First-principles data

formula, system, functional, remark, result
an adlayer of CN on Si-terminated NbSi2(10-12), 1.53 nm² cell, optB88-vdW//rev-vdW-DF2, not checked against measurements; the surface itself rearranges; lies above a mixture of thinner and denser layers in rev-vdW-DF2, "adsorbate formation energy, averaged over all adsorbates at 11.1/nm², with respect to CH4(g), NH3(g) and H2(g) 2.32 eV"
a-InGaZnO4 at a low density of 5.53 g/cm³, "Zn atom (bonded to 4 O at 1.89 to 2.06 Å), defect-free, quenched sample 4", LAK on r²SCAN geometries, such values missed their lab check; a learned potential made the glass, ⁶⁷Zn quadrupole coupling C_Q (eQV_zz/h) -21.5 MHz
Si–N bond cleavage by F⁻ in the silicon nitride cluster model Si(OH)3-NH2 in aqueous solution, "4 further explicit waters, etchant at 1 mol/L, an alternative to the lowest path found, associative path", ωB97M-V/C-PCM//B3LYP-D4, this method missed its lab check; ωB97M-V's Si-N barriers are far below those from measured etch rates, "overall free-energy barrier ΔG‡ (25 °C, largest climb from the reactants or any earlier minimum) 53.1 kJ mol⁻¹"
amorphous Ta2O5 surface with an OH density of 4.7 nm⁻², "reaction O-H* + Hf(MeCp)2Me(OMe) → O-Hf(MeCp)2(OMe)* + CH4 (Hf(MeCp)2Me(OMe) = methoxo(methyl)bis(methylcyclopentadienyl)hafnium), 1.27 nm² cell, gas at 10 Pa", transition-state theory on rev-vdW-DF2//r²SCAN+rVV10, not checked against measurements; one patch of a glass that a learned potential made; the slab has a lower form, "E_a,des of the gaseous product at 250 °C (Arrhenius) 0.09 eV; log10(k_des/s⁻¹) of the gaseous product at 250 °C 12.5"
isolated neutral Ru–Cd diatomic system, "lowest electronic state found, relative to the separate atoms", scalar-relativistic LDA, not checked against measurements, interaction energy at a separation of 2.4 Å -0.905 eV; interaction energy at a separation of 2.6 Å -1.004 eV
[Zn(HO2)2(H2O)3] species in an aqueous medium, "trigonal bipyramidal, singlet, ligand bound by 2 O, protonated at O ×2; ligand, in any protonation state: peroxide", ωB97M-V/SMD//B3LYP-D4 with no outer waters, -, Wiberg bond order of the Zn–O bond to the ligand 0.21; lowest Zn–H2O bond order (Wiberg) 0.09; Zn–H₂O Wiberg bond order (highest value) 0.10
bare W(110), "reaction Hf(NMe2)4 → Hf(NMe2)3* + NMe2* (Hf(NMe2)4 = tetrakis(dimethylamido)hafnium) at a full inhibitor layer of butyl(dimethylamino)dimethylsilane (bound by SiMe2(nBu)(NMe2) → SiC8H20N* + ½ H2; 2.0 per nm²), 1.48 nm² cell, gas at 10 Pa", transition-state theory on rev-vdW-DF2//r²SCAN+rVV10, "not checked against measurements; a product has no bond to the surface, and might desorb; the product can fall back, so it assumes a further step that takes 1 s; with estimated vibrations", "lg(r_net / s⁻¹) per site, competing pathways excluded, T = 150 °C -30.9; lg(r_net / s⁻¹) per site, competing pathways excluded, T = 250 °C -28.2; lg(r_net / s⁻¹) per site, competing pathways excluded, T = 350 °C -26.8"
otherwise bare Si(001)-(2×1), "reaction Cl* + H* → HCl(g) (recombinative desorption) at neighbouring atoms of two dimers in one row (Ge-Cl and Ge-H), 2.36 nm² cell", transition-state theory on RPBE//r²SCAN+rVV10, "r2SCAN+rVV10 missed its lab check on barriers; a state with two lone dangling bonds may have a lower, spin-polarized form; the products lie above the transition state", log10[k(400 °C)/s⁻¹] 5.4; log10[k(600 °C)/s⁻¹] 7.1; log10[k(800 °C)/s⁻¹] 8.2; log10[k(1000 °C)/s⁻¹] 9.0